Task: estimate the r²SCAN+rVV10 result for a free-standing GeO2(101) thin film (rutile, P42/mnm, 6 cation layers) (2×1 slab model with a 46 Å² cross section, 5 HF added to each of its two faces) (remark: not checked against measurements; some molecules are loosely bound and turn easily; sensitive to the arrangement of H).
Answer: mean bond length in cation layer 1 (counted from the face with the higher vacuum level) 1.864 Å, mean bond length in cation layer 2 (counted from the face with the higher vacuum level) 1.887 Å, mean bond length in cation layer 3 (counted from the face with the higher vacuum level) 1.887 Å, mean bond length in cation layer 4 (counted from the face with the higher vacuum level) 1.887 Å, mean bond length in cation layer 5 (counted from the face with the higher vacuum level) 1.888 Å and mean bond length in cation layer 6 (counted from the face with the higher vacuum level) 1.856 Å

Q: What does r²SCAN+rVV10 give for a free-standing SnO2(100) thin film (rutile, P42/mnm, 6 cation layers) (2×1 cell, 2 × (O → 2 F) on each face, 30 Å² cell) (remark: not checked against measurements)?
A: The mean bond length in cation layer 1 (counted from the surface, mean of both faces) is 2.018 Å, the mean bond length in cation layer 2 (counted from the surface, mean of both faces) is 2.059 Å and the mean bond length in cation layer 3 (counted from the surface, mean of both faces) is 2.060 Å.